Ni3Se4O10Cl2 in #12
functional: DFT (LDA)
remark: not the ground state; doubtful: it includes the strain energy of another functional's geometry
formation enthalpy: -0.8 eV atom⁻¹

Y5ScCu4 in P4/mmm, neutral Cu vacancy (site 1 of 2), 40-atom cell
functional: DFT (LDA)
density of states within about 0.4 eV of the Fermi energy: 1.059 states/eV per atom

ScRu2RhGa4 in #166
functional: DFT-PBEsol
density of states within about 0.4 eV of the Fermi energy: 0.351 states/eV per atom

In7PbO12 in #1, close pair
functional: vdW-DF2
remark: doubtful: it includes the strain energy of another functional's geometry
binding energy E_b of the defect pair (negative for attraction): -0.076 eV

Ca2MnSe3 in Cmcm
functional: DFT-PBEsol
calculated largest spacing between adjacent energy levels near the Fermi level: 0.443 eV
calculated ε(lowest unoccupied) − ε(highest occupied): 0.443 eV

HfMoO4 in #141
functional: N12
hole effective mass m_h* harmonically averaged over directions: 2.201 mₑ
largest single-site spin moment (m_max): 1.710 μ_B

Zn6S5Se in #21, Zn_i[0] center, 24-atom cell
functional: hybrid DFT (HSE06)
calculated largest spacing between adjacent energy levels near the Fermi level: 1.924 eV
calculated ε(lowest unoccupied) − ε(highest occupied): 1.924 eV

Y2SSeH2 in #164, (11-20)-oriented surface, 7.5 Å film
functional: optB88-vdW
VBM depth below vacuum: 5.4 eV

AgCu2Al in #6
functional: DFT (r2SCAN)
density of states within about 0.4 eV of the Fermi energy: 0.267 states/eV per atom

WMoVSe6, nanosheet
functional: HSEsol
remark: doubtful: the k-mesh, or the interpolation on it, may be too coarse
calculated largest spacing between adjacent energy levels near the Fermi level: 0.987 eV
calculated ε(lowest unoccupied) − ε(highest occupied): 0.987 eV

In2GaSb3 in #156, B_Ga center (site 1 of 2), 1 in 8
functional: r²SCAN+SOC
substitution energy: 2.5 eV

CoPdAu2Ni3 in #44
functional: HISS
calculated energy gap: 0.0 eV

AlSnS2 in R-3m, neutral Al vacancy, 28-atom cell, from the pure elements
functional: DFT (LDA)
remark: doubtful: it includes the strain energy of another functional's geometry
defect formation enthalpy ΔH_f: 3.9 eV

Hf2ZrTiTe8 in C2/m, sheet, 2 layers
functional: HSE06+D3(BJ)
calculated energy gap: 0.0 eV

TaPt in #123, (110)-oriented surface, 5.9 Å film
functional: DFT (r2SCAN)
mean nearest-neighbour distance: 2.762 angstrom
z_max − z_min of the slab's atomic positions: 3.887 angstrom
minimum nearest-neighbour distance: 2.748 angstrom

Cd4LaLi in Pmma
functional: PET-OMAD-S (machine-learned potential)
shear modulus (VRH average): 11.90 GPa
VRH Young's modulus: 32.94 GPa
Γ-point frequency of the computational cell's topmost phonon branch: 401.0 cm⁻¹
Poisson's ratio (Hill): 0.384
polycrystalline longitudinal sound velocity: 2.928 km/s
shear sound speed (polycrystalline): 1.270 km/s

BaCu2Te2 in #62, (010)-oriented surface, 8.8 Å film
functional: hybrid DFT (HSE06)
VBM depth below vacuum: 4.3 eV

Pt3Ga in #140, (101)-oriented surface, 9.0 Å film
functional: hybrid DFT (HSE06)
remark: doubtful: it includes the strain energy of another functional's geometry
surface energy: 1.7 J m⁻²

K2NaNbO4 in I-4, (100) surface, 8.6 Å film
functional: DFT-PBEsol
mean nearest-neighbour distance: 2.077 angstrom
z_max − z_min of the slab's atomic positions: 9.321 angstrom
minimum nearest-neighbour distance: 1.833 angstrom

GeSi5 in #13, (010)-oriented surface, 10.9 Å film, hydrogen-capped
functional: mTASK
remark: doubtful: the cell's symmetry or starting geometry may have kept it from a lower structure
VBM depth below vacuum: 5.1 eV

MoPt3Pd3, slab model of the (0001) surface, about 9 Å thick (on the ordered crystal's own axes), with Au for the outermost Pd
functional: hybrid DFT (HSE06)
calculated energy gap: 0.0 eV

RuRh5Pd2 in #139, Pd_Rh[0] center (next to 4 Pd, 6 Rh and 2 Ru), 32-atom cell, from the pure elements
functional: hybrid DFT (HSE06)
remark: doubtful: it includes the strain energy of another functional's geometry
defect formation enthalpy ΔH_f: 0.0 eV

Sc6Sb5Se in #12, (010)-oriented surface, 6.1 Å film
functional: PET-OMAD-S (machine-learned potential)
surface energy: 1.2 J m⁻²

Ga2Al in P4/mmm
functional: SG4
density of states within about 0.4 eV of the Fermi energy: 0.392 states/eV per atom

ordered LaZn3Si0.5Ge0.5 in #38
functional: DFT (r2SCAN)
average bond length from Ge to its 5 closest atoms: 2.592 angstrom

PdAsO4 in I41md
functional: hybrid DFT (HSE06)
density of states within about 0.4 eV of the Fermi energy: 0.213 states/eV per atom

Ca2CuO2Cl2 in #139
functional: DFT-PBEsol
density of states within about 0.2 eV of the Fermi energy: 0.123 states/eV per atom

Ag2Cu2Pd in #38
functional: DFT (r2SCAN)
density of states within about 0.4 eV of the Fermi energy: 0.286 states/eV per atom
excess enthalpy over a mechanical mixture of I4/mmm Ag2Cu3 and I4/mmm Ag2Pd3: -53.54 meV per atom

ordered Cd0.2Hg0.2Zn0.6Se in #44
functional: DFT-PBEsol
V/N: 25 A^3/atom

ordered K0.5Na0.5PbBr3 in #146, Al_Pb center (site 1 of 2), 1 in 6
functional: DFT (r2SCAN)
lattice parameter a: 7.704 angstrom
c: 20.45 angstrom
average nearest-neighbor distance at the 6-coordinate dopant site: 2.725 angstrom
per-atom volume change ΔV/V_0: -2.908 %

Cs3MnO3 in #1
functional: DFT-PBEsol
largest single-site spin moment (m_max): 2.902 μ_B

Ru2Ir in #164, (10-10)-oriented surface, 7.0 Å film
functional: DFT (r2SCAN)
surface energy: 3.0 J m⁻²